First-principles data

amorphous SiO2 with 4.1 OH per nm², reaction AcOH → OAc* + H* (by O-H scission, opening one of the surface's Si-O bonds; AcOH = acetic acid), 1.45 nm² cell; HSE06-D3(BJ)//r2SCAN+rVV10 (remark: r2SCAN+rVV10 missed its lab check on barriers; a lower path may exist; one patch of a glass that a learned potential made; the slab has a lower form); Ea from the adsorbed state 1.57 eV; transition-state energy relative to the separated reactants 0.46 eV
hydrogen-passivated (2×1) reconstruction of the silicon (001) surface, outside the reaction site, reaction CH3* + H* → CH4(g) (recombinative desorption) at the two atoms of one dimer (Si-CH3 and Si-H), 2.36 nm² cell; HSE06-D3(BJ)//r2SCAN+rVV10 with a CCSD(T) cluster correction (remark: r2SCAN+rVV10 missed its lab check on barriers); activation barrier 3.15 eV; reverse barrier height with respect to the products in their adsorbed state 1.34 eV